First-principles data

HSE predicts that hexagonal gadolinium sesquioxide (P3̄m1) (+1% biaxial strain parallel to (101̄0)) (remark: doubtful: the k-points may have missed a band edge, or a crossing of bands) has a theoretical band gap of 5.52 eV. When unstrained Gd2O3 (Ia-3) is measured, the band gap is 5.2 eV.
MS1 gives NbAsO₅ (niobyl arsenate) (P4/nmm) a mean electron effective mass of 0.49 m_e.
AM05 gives Mg₂CdPbSeTe₃ (Pm) a hole mass (harmonic mean over directions) of 0.704 m_e.
HSE gives PtAu₂AgIn₂ (R3m) (P = 4.5 GPa) a volume of 20.5 Å³/atom.
MACE-MPA-0 (machine-learned potential) predicts that Na2CuSbS4 (Amm2) (remark: doubtful: it relaxed to a cell whose proportions differ from the given one's by over 8%) has a shear modulus (Hill average) of 5.62 GPa, a Young's modulus (Hill average) of 15.80 GPa, a Poisson's ratio (Hill average) of 0.405, a longitudinal speed of sound in a polycrystal of 3.477 km/s, a transverse speed of sound in a polycrystal of 1.388 km/s and an elastic Debye temperature of 158.9 K.
SCAN gives Hf₃TiO₈ (P4̄m2) (remark: doubtful: it includes the strain energy of another functional's geometry) a formation energy of -3.70 eV/atom.
PBEsol+U predicts that Sr₂ZrTiO₆ (P4/mmm) (constrained to the Ca₂ZrTiO₆ lattice) has a theoretical smallest direct gap of 2.551 eV.
HSE gives Hf3Zr3GeSi2 (P-62m) a theoretical band gap of 0.00 eV.
GGA-PBEsol gives Hg₄S₃Te (Pm) (remark: doubtful) a volume of 27.5 Å³/atom.
r²SCAN gives Ag₃GeS₄ (Pmn2₁) (-2% [001] uniaxial strain) a lattice constant a of 7.799 Å, a lattice constant b of 6.970 Å, a lattice constant c of 6.521 Å, a density of 4.914 g/cm³, a mean distance to the nearest neighbour of 2.328 Å and a shortest distance from Ge to its first shell of neighbours of 2.227 Å.
r²SCAN predicts that Ti₄Ga₃Al (Pmm2) has a volume of 16.0 Å³/atom.
rev-vdW-DF2 gives AlBN₂ (Pmm2) (P = 8 GPa) a mean electron effective mass of 0.57 m_e.